When interstitial tantalum (Ta_{i}) diffusion in Mo2C (space group No. 60) (b > c > a) is calculated with DFT-r2SCAN, the net Bader charge of the Ta atom in the transition state is 0.85 e, the transition-state tantalum magnetic moment is 0 μB, the V_rel (saddle point) is 20.3 Å^3, the nearest tantalum-carbon distance at the transition state is 2.24 Å and the nearest tantalum-molybdenum distance at the transition state is 2.37 Å. We ran r2SCAN on r2SCAN+rVV10 geometries on a surface Ta atom (bonded to 4 N, and to Cl of the adsorbate; 0.1 Å above the adsorbate-free surface's top heavy atom) beside reacted SiCl2 (split into ClSi (on N and Ta) and Cl (on Ta)) on clean, distorted cubic TaN(100) surface (adsorbed at a surface density of 0.65 × 10¹⁴ per cm²) (remark: the thin slab distorts; the surface is metastable, as it has a lower form; includes a rearrangement of the slab; other products may be lower) and found that its ground-state Bader charge of Ta is 2.12 e and its Q_Bader of Ta (final state, incl. core-hole charge) is 1.64 e.